(11$\bar{2}$0)-oriented BaVRuO$_{6}$ surface (space group P312), 10.2 Å slab
functional: HSE06 hybrid DFT
remark: not the ground state
surface formation energy: 0.2 J/m^2

(100)-oriented Hf$_{2}$Ni surface (space group I4/mcm), 9.5 Å slab
functional: DFT-LDA
remark: doubtful: it includes the strain energy of another functional's geometry
surface formation energy: 2.4 J/m^2

(010)-oriented orthorhombic-I ZrO$_{2}$ surface (space group Pbca), 15.1 Å slab
functional: HISS
remark: doubtful: it includes the strain energy of another functional's geometry
surface formation energy: 2.0 J/m^2
measured: ZrO2 (amorphous): mean surface energy = 0.7 J/m² (surface enthalpy, derived from calorimetric data)

(001)-oriented Fe$_{2}$Pd$_{8}$Au surface (space group C2/m), 11.8 Å slab
functional: MACE-MPA-0 (machine-learned potential)
surface formation energy: 1.8 J/m^2

(110)-oriented MgNb$_{2}$Ir$_{3}$ surface (space group P4/mmm), 8.2 Å slab
functional: PET-OMAD-S (machine-learned potential)
surface formation energy: 2.5 J/m^2

Tl2ReCl2Br4 (space group C2/m), (001) surface, 17.7 Å film
functional: HSE06 hybrid DFT
remark: not the ground state
surface formation energy: 0.0 J/m^2

Mg4AuZn3 (space group R-3m), (10-10) surface, 4.0 Å film
functional: r2SCAN meta-GGA
surface formation energy: 1.0 J/m^2

Co2PtNi8 (space group C2/m), (001) surface, 5.4 Å film
functional: BEEF-vdW
remark: doubtful: it includes the strain energy of another functional's geometry
surface formation energy: 2.4 J/m^2

(0001)-oriented AgSnCl$_{3}$ surface (space group R$\bar{3}$), 12.0 Å slab
functional: r2SCAN meta-GGA
surface formation energy: 0.0 J/m^2

(100)-oriented Cs$_{2}$RbMnO$_{4}$ surface (space group Imm2), 15.7 Å slab
functional: DFT (PBEsol)
surface formation energy: 0.3 J/m^2

(110)-oriented Y$_{3}$CoTe surface (space group P2$_{1}$/m), 3.5 Å slab
functional: vdW-DF2
remark: doubtful: it includes the strain energy of another functional's geometry
surface formation energy: 0.8 J/m^2

(100)-oriented BaY$_{2}$NiO$_{5}$ surface (space group Immm), 3.7 Å slab
functional: HISS
remark: not the ground state; doubtful: it includes the strain energy of another functional's geometry
surface formation energy: 1.1 J/m^2

VNiGe (space group Pnma), (110) surface, 7.7 Å film
functional: PET-MAD-S 1.6 (machine-learned potential)
surface formation energy: 2.2 J/m^2

(100)-oriented Ti$_{3}$Ag surface (space group P4/nmm), 4.3 Å slab
functional: r2SCAN meta-GGA
remark: doubtful: the cell's symmetry or starting geometry may have kept it from a lower structure
surface formation energy: 1.9 J/m^2

HfTa2Ge2 (space group P4/mbm), (101) surface, 12.5 Å film
functional: MACE-MPA-0 (machine-learned potential)
surface formation energy: 2.0 J/m^2

(11$\bar{2}$0)-oriented V$_{4}$ZnGeC$_{2}$ surface (space group P$\bar{6}$m2), 5.9 Å slab
functional: HSE06 hybrid DFT
remark: doubtful: it includes the strain energy of another functional's geometry
surface formation energy: 2.6 J/m^2

(10$\bar{1}$0)-oriented MAX-phase Mo$_{2}$GaC surface, 7.9 Å slab
functional: PET-MAD-S 1.6 (machine-learned potential)
surface formation energy: 2.6 J/m^2

Cd2HgTe3 (space group Imm2), (010) surface, 6.9 Å film
functional: r2SCAN+D3(BJ)-ATM
surface formation energy: 0.4 J/m^2

LuSn2 (space group Cmcm), (001) surface, 10.6 Å film
functional: HSE12
remark: doubtful: it includes the strain energy of another functional's geometry
surface formation energy: 1.0 J/m^2

(001)-oriented Tl$_{6}$SePo$_{2}$ surface (space group C2/m), 8.2 Å slab
functional: DFT (PBEsol)
surface formation energy: 0.3 J/m^2

CaSc2Pd2 (space group P4/mbm), (100) surface, 7.8 Å film
functional: HISS
remark: doubtful: it includes the strain energy of another functional's geometry
surface formation energy: 1.1 J/m^2

BaO6Cl2 (space group Fdd2), (010) surface, 10.0 Å film
functional: HSE06 hybrid DFT
surface formation energy: 0.2 J/m^2

(010)-oriented Ga$_{3}$Al$_{2}$P$_{2}$Sb$_{3}$ surface (space group Cm), 6.2 Å slab
functional: DFT (PBEsol)
surface formation energy: 0.7 J/m^2

(010)-oriented WRuCu$_{2}$Al$_{6}$ surface (space group Amm2), 6.4 Å slab
functional: r2SCAN+SOC
remark: doubtful: it includes the strain energy of another functional's geometry
surface formation energy: 1.5 J/m^2